Calculated properties

- MoNb2S10W2 (Cm, #8), nanosheet, 2L: rVV10 cleavage energy 0.51 J/m2